First-principles data

optB88-vdW//r2SCAN+rVV10 predicts that the reaction [CH3O3S]* + Hf(NMe2)4 → NMe2* + [CH3O3S]Hf(NMe2)3* (Hf(NMe2)4 = tetrakis(dimethylamido)hafnium) at a full inhibitor layer of methanesulfonic acid (bound by MeSO3H → CH3SO3* + ½ H2; 5.7 per nm²) on bare ruthenium(0001) (1.57 nm² supercell) (remark: not checked against measurements; a surface atom is drawn up, over an unknown barrier; from a constrained structure, not a true saddle; includes a rearrangement of the surface) has a transition-state energy (relative to the separated reactants) of 3.86 eV and an activation barrier (from the adsorbed state) of 4.72 eV.

ωB97M-V//r2SCAN+rVV10 predicts that the reaction O-[C3H9Si]* + Ru(dmpd)2 → O-Ru(dmpd)* + [C3H9Si]dmpd (Ru(dmpd)2 = bis(2,4-dimethylpentadienyl)ruthenium) at a full inhibitor layer of (dimethylamino)trimethylsilane (bound by SiMe3(NMe2) + H* → SiC3H9* + C2H7N; 2.8 per nm²), less one molecule per cell, on a-SiO2 with an OH site density of 4.1 sites/nm² (1.45 nm² supercell) (remark: not checked against measurements; from a constrained structure, not a true saddle; one patch of a glass that a learned potential made; the slab has a lower form) has a transition-state energy (relative to the separated reactants) of 1.94 eV and an activation barrier (from the adsorbed state) of 2.79 eV.

rev-vdW-DF2//r2SCAN+rVV10 predicts that the reaction [C2H3O2]* + Hf(MeCp)2Me(OMe) → Me* + [C2H3O2]Hf(MeCp)2(OMe)* (Hf(MeCp)2Me(OMe) = methoxo(methyl)bis(methylcyclopentadienyl)hafnium) at a full inhibitor layer of acetic acid (bound by AcOH → C2H3O2* + ½ H2; 7.4 per nm²) on bare tungsten(110) (1.48 nm² supercell) (remark: not checked against measurements; from a constrained structure, not a true saddle) has a transition-state energy (relative to the separated reactants) of 6.72 eV.

optB88-vdW//r2SCAN+rVV10 predicts that the reaction N-H* + HfCl4 → N-HfCl3* + HCl at a full inhibitor layer of butylamine (bound by BuNH2 → C4H11N*; 1.7 per nm²), less one molecule per cell, on amorphous Si3N4 with 4.3 NH2 and 4.3 NH per nm² (1.16 nm² cell) (remark: not checked against measurements; from a constrained structure, not a true saddle; its edge-sharing tetrahedra may be unusually reactive; one patch of a glass that a learned potential made; the products lie above the transition state; the slab has a lower form) has a transition-state energy (relative to the separated reactants) of -1.64 eV and a shift of the transition-state energy by the inhibitor (inhibited less uninhibited surface, each at its best site) of -0.41 eV.

ωB97M-V//r2SCAN+rVV10 gives the reaction O-H* + HfCl4 → O-HfCl3* + HCl at a full inhibitor layer of 2,2,6,6-tetramethyl-3,5-heptanedione (enol) (bound by Hthd + OH* → C11H19O2* + H2O; 1.7 per nm²), less one molecule per cell, on a-HfO2 with an OH site density of 6.7 sites/nm² (1.19 nm² supercell) (remark: not checked against measurements; an unconfirmed saddle; one patch of a glass that a learned potential made) a transition-state energy (relative to the separated reactants) of -2.16 eV, an activation barrier (from the adsorbed state) of 0.80 eV and a shift of the transition-state energy by the inhibitor (inhibited less uninhibited surface, each at its best site) of -0.55 eV.

r2SCAN+rVV10 predicts that the ligand transfer O* + NbF5 → O-NbF4* + F*, which hands F to a top Al atom (originally bonded to 3 O) on uncovered amorphous Al2O3 surface (1.11 nm² surface cell) (remark: not checked against measurements; a higher saddle may lie on the way; one patch of a glass that a learned potential made) has a transition-state energy (relative to the separated reactants) of -2.64 eV and a reverse barrier of 0.04 eV.